Calculated properties

* the reaction 1/2 [Cu(Me-amd)]2(g) + 7/6 [AlI3]2(g) + 7/2 H2(g) → CuAl2(s) + 1/3 AlH2(Me-amd)(g) + 2/3 CH3CHNCH3(g) + 2/3 HCN(g) + 7 HI(g), Me-amd: N,N'-dimethylacetamidinate: CCSD(T) with measured sublimation enthalpies and rev-vdW-DF2's formation energy of the solid enthalpy change of the reaction at 298 K 7.99 eV
* reaction 9 Cu(P(CH3)3)(acac)(g) + 9 [Al(CH3)2Cl]2(g) → Cu9Al4(s) + 9 Al(acac)Cl2(g) + 5 Al(CH3)3(g) + 9 P(CH3)3(g) + 21 CH3(g), acac: acetylacetonate: ωB97M-V with measured sublimation enthalpies and rev-vdW-DF2's formation energy of the solid (remark: this method missed its lab check) enthalpy change of the reaction at 298 K 25.71 eV
* reaction Ni(iPr-amd)2(g) + 3 Al(C2H5)3(g) → NiAl(s) + 2 Al(iPr-amd)(C2H5)2(g) + 5 C2H4(g) + 5/2 H2(g), iPr-amd: N,N'-diisopropylacetamidinate: ωB97M(2) with measured sublimation enthalpies and rev-vdW-DF2's formation energy of the solid (remark: the same calculation in ωB97M-V missed its lab check) enthalpy change of the reaction at 298 K -1.49 eV
* overall reaction WF$_6$(g) + (3/2) N$_2$H$_4$(g) = W(s) + (3/2) N$_2$(g) + 6 HF(g): CCSD(T) with measured sublimation enthalpies enthalpy change of the reaction at 298 K 0.27 eV
* the reaction Co(iPr-amd)2(g) + 2 SiH3Cl(g) → CoSi2(s) + 4 CH3CCH(g) + 2 CH3CN(g) + 8 H2(g) + N2(g) + 2 HCl(g), iPr-amd: N,N'-diisopropylacetamidinate: ωB97M(2) with measured sublimation enthalpies and rev-vdW-DF2's formation energy of the solid (remark: the same calculation in ωB97M-V missed its lab check) enthalpy change of the reaction at 298 K 10.71 eV
* reaction Ni(acac)2(g) + 6 (CH3)2NNH2(g) → Ni(s) + 3 C2H2(g) + 12 HCN(g) + 4 CO(g) + 22 H2(g), acac: acetylacetonate: ωB97M(2) with measured sublimation enthalpies (remark: the same calculation in ωB97M-V missed its lab check) enthalpy change of the reaction at 298 K 23.04 eV
* the reaction Ti(N(CH3)2)4(g) + 1/2 Si2H6(g) → TiSi(s) + 4 CH3NCH2(g) + 7/2 H2(g): CCSD(T) with measured sublimation enthalpies and rev-vdW-DF2's formation energy of the solid enthalpy change of the reaction at 298 K 4.05 eV
* the reaction Ir(cod)Cp(g) + 69/2 O3(g) → Ir(s) + 13 CO2(g) + 69/2 O2(g) + 17/2 H2O(g), cod: 1,5-cyclooctadiene: ωB97M-V with measured sublimation enthalpies (remark: this method missed its lab check) enthalpy change of the reaction at 298 K -140.23 eV
* reaction Ru(hfac)2(CO)2(g) + 3 O2(g) + 10/3 NH3(g) → Ru(s) + 12 CO(g) + 5/3 N2(g) + 12 HF(g), hfac: hexafluoroacetylacetonate: ωB97M-V with measured sublimation enthalpies (remark: this method missed its lab check) enthalpy change of the reaction at 298 K -8.12 eV
* gas-to-solid reaction forming one Al$_3$Ta(s) from Ta(CH$_3$O)$_5$(g) and 9/2 Al(CH$_3$)$_3$(g), with 3/2 Al(CH$_3$O)(CH$_3$)$_2$(g), 7/2 CO(g) and 21/2 CH$_4$(g) as by-products: ωB97M-V with measured sublimation enthalpies and rev-vdW-DF2's formation energy of the solid (remark: this method missed its lab check) enthalpy change of the reaction at 298 K -1.22 eV
* reaction of gaseous Ti(C$_6$H$_6$)$_2$ with 2 SiH$_3$Cl(g) to give solid TiSi$_2$, 2 C$_6$H$_6$(g), 2 H$_2$(g) and 2 HCl(g): CCSD(T) with measured sublimation enthalpies and rev-vdW-DF2's formation energy of the solid enthalpy change of the reaction at 298 K -0.56 eV
* reaction Ni(EtCp)2(g) + 2 SiH3N(CH3)2(g) → NiSi2(s) + 2 cyclo[C(CHCH3)CHCHCHCH](g) + 2/7 cyclo[C(CCH2)CHCHCHCH](g) + 2 HCN(g) + 57/7 H2(g): ωB97M-V with measured sublimation enthalpies and rev-vdW-DF2's formation energy of the solid (remark: this method missed its lab check) enthalpy change of the reaction at 298 K 5.46 eV
* reaction MoCp2Cl2(g) + 10/9 O3(g) → Mo(s) + 4/3 CpH(g) + 10/3 CO(g) + 2 HCl(g): ωB97M(2) with measured sublimation enthalpies (remark: the same calculation in ωB97M-V missed its lab check) enthalpy change of the reaction at 298 K -5.46 eV
* reaction RhF$_6$(g) + 3 H$_2$O(g) → Rh(s) + 3/2 O$_2$(g) + 6 HF(g): CCSD(T) with measured sublimation enthalpies enthalpy change of the reaction at 298 K -3.17 eV
* the reaction 5 Mo(CO)6(g) + 6 SiH3Cl(g) → Mo5Si3(s) + 3 SiCl2(g) + 30 CO(g) + 9 H2(g): ωB97M(2) with measured sublimation enthalpies and rev-vdW-DF2's formation energy of the solid (remark: the same calculation in ωB97M-V missed its lab check) enthalpy change of the reaction at 298 K 15.97 eV
* the reaction 1/2 [Cu(Me-amd)]2(g) + 1/4 O2(g) → Cu(s) + 2/3 HMe-amd(g) + 1/3 CH3NC(CH3)NCO(g) + 1/6 H2O(g), HMe-amd: N,N'-dimethylacetamidine, Me-amd: N,N'-dimethylacetamidinate: CCSD(T) with measured sublimation enthalpies enthalpy change of the reaction at 298 K -0.83 eV